Crystal & Space group & Functional & Volume per atom [Å3/atom] \\
\hline
rhombohedral Hf4Te3SH4Br4 & R3m, #160 & rev-vdW-DF2 & 20.1 \\
orthorhombic SrPtAuAl5 & Imm2, #44 & PET-OMAD-S (machine-learned potential) & 19.0 \\
KNaCdPbS4 & C2 & PET-OMAD-S (machine-learned potential) & 27.4 \\
orthorhombic PdAg3 & Pmmn, #59 & r2SCAN+SOC & 16.6 \\
monoclinic Ru2Co2NiSi10 & C2/m, #12 & DFT (PBEsol) & 13.4 \\
monoclinic Ag3LaGa2O6 & C2/m, #12 & SevenNet-0 (machine-learned potential) & 14.6 \\
tetragonal ordered Mg0.5Zn0.25Cd0.25Te & I-4, #82 & r2SCAN meta-GGA & 32.7 \\
MgCd2ZnS3Te & Pm & DFT-LDA & 24.1 \\
monoclinic Y3Ru4Bi & C2/m, #12 & DFT (PBEsol) & 18.5 \\
Mg8ScPt6 & R-3 & PET-OMAD-S (machine-learned potential) & 18.5 \\
Y4SnC2Bi & P-6m2 & MACE-MPA-0 (machine-learned potential) & 22.8 \\
Ca2Zn3In & Cm & r2SCAN+D3(BJ)-ATM & 21.9 \\